Computed values

At the r²SCAN level, a (1 1 2) slab of MgRhSi (Pnma) shows an E_surf of 1.4 J m-2.
According to r²SCAN, a (10-11) slab of beta-Pt2Si has an E_surf of 1.6 J m-2.
At the r²SCAN level, a (2 0 -1) slab of La2PdGe (P21/m) shows an E_surf of 0.9 J m-2.
According to r²SCAN+rVV10, a (1 0 3) slab of HfSnS3 (Pnma) has an E_surf of 0.3 J m-2.
At the r²SCAN level, a (0 1 0) slab of YCu2Sb2 (Cmcm) shows an E_surf of 1.0 J m-2.
According to r²SCAN+rVV10, a (2 1 1) slab of Zr3Cu3O (Fd-3m) has an E_surf of 2.0 J m-2.
At the r²SCAN level, the (01-12) surface of CoAl3O6 (R3) (no spin) shows an E_surf of 1.9 J m-2.
At the r²SCAN level, a (01-18) slab of Zr4C3N (R-3m) shows an E_surf of 1.7 J m-2.
At the r²SCAN level, a (2 2 1) slab of Sm5Ir3 (P4/ncc) (remark: perhaps lowered by a distortion) shows an E_surf of 1.1 J m-2.
According to r²SCAN+rVV10, a (2 0 1) slab of perovskite YVO3 (Pnma) (remark: may be polar) has an E_surf of 1.8 J m-2.
At the r²SCAN level, a (01-11) slab of Hf2NbMn8Al (P3m1) shows an E_surf of 2.2 J m-2.
At the r²SCAN+rVV10 level, the (110) surface of Ag2HgSnSeS3 (Cm) shows an E_surf of 0.4 J m-2.
According to r²SCAN+rVV10, the (01-12) surface of N3S3F3 (R-3) has an E_surf of 0.1 J m-2.
At the r²SCAN level, a (1 0 1) slab of Tl24HgZn7Cl40 (I-4m2) shows an E_surf of 0.2 J m-2.
At the r²SCAN level, a (2 1 1) slab of Pd2Bi (I4/mmm) (remark: perhaps lowered by a distortion) shows an E_surf of 0.8 J m-2.
According to r²SCAN+rVV10, a (2 0 -1) slab of BiTeSe (C2/m) has an E_surf of 0.2 J m-2.
At the r²SCAN+rVV10 level, the (001) surface of ScSbTe3 (Pnma) shows an E_surf of 0.2 J m-2.
According to r²SCAN, a (11-20) slab of Cd2Ga2O5 (R3m) has an E_surf of 0.6 J m-2.
According to r²SCAN, a (1 1 4) slab of Sc5Pd2Bi (I4/mcm) has an E_surf of 1.2 J m-2.
According to r²SCAN+rVV10, a (01-12) slab of CuTaF6 (R-3) has an E_surf of 0.2 J m-2.
According to r²SCAN, a (1 1 2) slab of Hf3Cu4 (I4/mmm) has an E_surf of 2.0 J m-2.
At the r²SCAN level, a (0 0 1) slab of Zr4PdCu3 (Pmm2) shows an E_surf of 1.5 J m-2.
According to r²SCAN, a (3 3 1) slab of Heusler Co2FeSn (Fm-3m) has an E_surf of 1.9 J m-2.
At the r²SCAN level, a (1 0 1) slab of Y2BiO2 (I4/mmm) shows an E_surf of 0.8 J m-2.
At the r²SCAN level, a (1 1 1) slab of Hf2Si (I4/mcm) shows an E_surf of 2.4 J m-2.
At the r²SCAN+D4 level, a (1 3 0) slab of YAlC (Cmcm) shows an E_surf of 1.5 J m-2.
According to r²SCAN, the (21-30) surface of WC-type VN (P-6m2) has an E_surf of 3.6 J m-2.
At the r²SCAN level, a (3 1 -1) slab of Fe5Ge (C2/m) shows an E_surf of 2.3 J m-2.
According to r²SCAN+rVV10, a (1 1 0) slab of Ag3SiTe4 (I-42m) has an E_surf of 0.4 J m-2.
According to PBEsol, the (10-13) surface of Th5Tc3 (P63/mcm) has an E_surf of 1.3 J m-2.
According to r²SCAN+rVV10, a (2 0 1) slab of PdSiS3 (C2/m) has an E_surf of 0.2 J m-2.
According to r²SCAN, the (010) surface of Zr2Ti3Ge4 (Pnma) has an E_surf of 1.8 J m-2.